PBEsol predicts that PbGe$_3$Se$_4$ (space group Cm) (biaxial ε$_∥$ = -1%, (010) plane) has an energy relative to the unstrained structure of 1.518 meV/atom and an average in-plane stress (σ$_{xx}$ + σ$_{yy}$)/2 (tensile > 0) of -0.996 GPa. PBE predicts that RuCu$_3$ (space group Pmmm) has a N(E) within ~0.2 eV of E$_F$ of 0.715 states/eV per atom and a mean carrier speed at the Fermi energy of 4.035 10⁵ m/s. PBE gives norsethite BaMgC$_2$O$_6$ (space group R$\bar{3}$c) (under 12 GPa pressure) a volume strain ε$_V$ of -13.21 %. SevenNet-l3i5 (machine-learned potential) gives Bi$_2$ScFeO$_6$ (space group R3) an elastic modulus C$_{44}$ of 43.50 GPa, a ν$_{VRH}$ of 0.307, an isotropic aggregate V$_P$ of 4.644 km s⁻¹, a polycrystalline transverse sound velocity of 2.451 km s⁻¹ and a Θ$_D$ (elastic) of 343.0 K. PBEsol predicts that Au$_8$S (space group F$\bar{4}$3m) (under 6 GPa pressure) has a mean atomic volume of 18.2 Å^3/atom. PBE gives Fe$_4$Co (space group Fmmm) a cell parameter a of 2.839 Å, a b-axis length of 4.019 Å, a unit cell dimension c of 20.12 Å, a density ρ of 8.166 g/cm3, an average nearest-neighbor distance of 2.454 Å and a smallest first-neighbour distance of cobalt of 2.449 Å. r2SCAN gives ScAl (space group Fd$\bar{3}$m) a mean atomic volume of 19.3 Å^3/atom. PBEsol gives RuCo$_2$PtAl$_4$ (space group Cmmm) (biaxial ε$_∥$ = -1%, (001) plane) a N(E) within ~0.2 eV of E$_F$ of 0.334 states/eV per atom, an energy relative to the unstrained structure of 2.378 meV/atom and an average in-plane stress (σ$_{xx}$ + σ$_{yy}$)/2 (tensile > 0) of -3.177 GPa. PBEsol predicts that TaNbO$_5$ (space group Pmc2$_1$) has a m$_e$* of 0.74 m0. PET-OMat-S (machine-learned potential) gives Fe$_3$Pt$_2$Pd$_3$Ag$_4$ (space group P2/m) (remark: not the ground state) a formation energy per atom of 0.04 eV per atom. PET-OMAD-S (machine-learned potential) predicts that GeBiTe2 (space group P2/m) (P2/m order with 67% unlike pairs) (remark: doubtful: it relaxed to a cell whose proportions differ from the given one's by over 8%) has a relative energy E$_{rel}$ (reference: R$\bar{3}$m ordering) of 33.72 meV/atom. MS2 gives LuIn$_3$ (space group Pm$\bar{3}$m) a N(E) within ~0.2 eV of E$_F$ of 0.432 states/eV per atom. MACE-MPA-0 (machine-learned potential) predicts that R8 germanium (space group R$\bar{3}$) (biaxial ε$_∥$ = +1.6%, (0001) plane) has an energy relative to the unstrained structure of 3.249 meV/atom and an average in-plane stress (σ$_{xx}$ + σ$_{yy}$)/2 (tensile > 0) of 1.448 GPa. PBEsol predicts that SrPbZr$_2$O$_6$ (space group I$\bar{4}$2m) (biaxial ε$_∥$ = +1.5%, (001) plane) (remark: doubtful) has a m$_e$* of 0.49 m0. SevenNet-0 (machine-learned potential) gives TaNb3C2N2 (space group C2/m) (+1.5% biaxial strain in the (100) plane) an energy relative to the unstrained structure of 5.035 meV/atom and an average in-plane stress (σ$_{xx}$ + σ$_{yy}$)/2 (tensile > 0) of 4.788 GPa. PET-OMat-S (machine-learned potential) gives Ge$_5$C$_3$ (space group P$\bar{4}$3m) (uniaxial strain ε = -1% along [001]) a mean atomic volume of 14.7 Å^3/atom. PW91 predicts that Ta4NbC5 (space group I4/mmm) has a N(E) within ~0.2 eV of E$_F$ of 0.327 states/eV per atom. LDA gives ordered Sr$_{0.5}$Ca$_{0.5}$O (space group R$\bar{3}$m) (uniaxial strain ε = +1.2% along [0001]) (remark: doubtful: the differences between the cells may be largely numerical noise or rounding) a hole conductivity effective mass (directional harmonic mean) of 0.813 m0. PBEsol predicts that a 2D sheet of BiSb$_5$Se$_3$Te$_6$ (-0.75% uniaxial strain along the shortest lattice vector) (remark: doubtful: the k-points may have missed a band edge, or a crossing of bands) has a hole conductivity effective mass (directional harmonic mean) of 0.354 m0. r2SCAN gives Cs$_2$KCrF$_6$ (space group Fm$\bar{3}$m) a highest spin moment of any atom of 2.870 μ_B. PBE+D3(BJ) gives YOI (space group P4/nmm) (remark: without LO-TO splitting) a highest phonon wavenumber at q = 0 (without LO–TO splitting) of 507 cm-1. PET-OMAD-S (machine-learned potential) predicts that ZrWN (space group P4/nmm) has an elastic modulus C$_{44}$ of 37.16 GPa, a ν$_{VRH}$ of 0.362, an isotropic aggregate V$_P$ of 4.599 km s⁻¹, a polycrystalline transverse sound velocity of 2.137 km s⁻¹ and a Θ$_D$ (elastic) of 297.5 K. HSE06@PBE gives tantalum pentoxide (Ta$_2$O$_5$) (space group Cmmm) (biaxial ε$_∥$ = +1%, (100) plane) a calculated VBM–CBM gap of 3.93 eV. As measured, unstrained Ta2O5 (phase not stated) has a band gap of 3.9 eV. PBEsol predicts that La$_2$Co$_2$O$_3$Se$_2$ (space group I4/mmm) (ferromagnetic) has a formation energy per atom of -1.92 eV per atom.